Simulation summary

At the PET-MAD-S 1.6+D3(BJ) (machine-learned potential) level, Cu2In2S3Te (space group C2, no. 5) (+3.6% shear strain between [100] and [010]) shows a softest optical mode frequency at q = 0 (negative if unstable) of 58.55 1/cm.